Simulation summary

At the r2SCAN+rVV10 level, a monoclinic CoPTe(0 1 0) slab (P2<sub>1</sub>/c) (5.8 Å film) shows an electron affinity of 4.81 eV.
At the HSEsol level, a (100) film of BaGaAlTe4 (about 8 Å thick (on the ordered crystal's own axes), with S for the outermost Te) shows an electron affinity of 2.97 eV.
At the DFT (PBEsol) level, an orthorhombic CuLaO<sub>3</sub>(0 1 0) slab (Ama2) (12.7 Å film) shows an electron affinity of 4.12 eV.
At the DFT (PBEsol) level, the (010) surface of Sc2Se3 (Fddd) (5.4 Å film) shows an electron affinity of 4.26 eV.
According to DFT (PBEsol), a (11-20) surface slab of O<sub>7</sub>PV<sub>3</sub> (about 8 Å thick (on the ordered crystal's own axes), with Ti for the outermost V) has an electron affinity of 5.54 eV.
At the r2SCAN+SOC level, an orthorhombic AsBiSr<sub>3</sub>(1 0 0) slab (Pmmn) (7.2 Å film) shows an electron affinity of 3.48 eV.
According to DFT (PBEsol), the (001) surface of RbAuSeS2 (C2/c) (13.7 Å film) has an electron affinity of 3.35 eV.
At the DFT (PBEsol) level, a monoclinic Ba<sub>2</sub>PSbSn(0 1 0) slab (P2<sub>1</sub>/m) (9.2 Å film) shows an electron affinity of 2.73 eV.